Calculated properties

We ran LAK + Landauer transport on the scandium impurity in the Σ = 5 (001) twist grain boundary of bcc molybdenum (occupying Mo lattice sites, 2.01 solutes per nm²) (remark: the same calculation in r2SCAN missed its lab check on pure metals' clean boundaries; may not be converged) and found that its specific resistance added to the clean boundary's is 0.15 fΩ m², its specific resistance is 1.33 fΩ m², its mean electron reflection probability is 61.5 % and its Landauer conductance per area is 0.4606 ×10¹⁵ S/m². When Ag at the Σ3 (111)[1-10] symmetric tilt grain boundary (coherent twin) in fcc Rh (substituting for Rh, 1.33 solute atoms per nm²) is calculated with r2SCAN + Landauer transport (remark: this method missed its lab check on pure metals' clean boundaries; may not be converged), the specific resistance added to the clean boundary's is 0.0568 fΩ m², the specific resistance is 0.131 fΩ m², the mean electron reflection probability is 22.4 % and the Landauer conductance per area is 1.718 ×10¹⁵ S/m².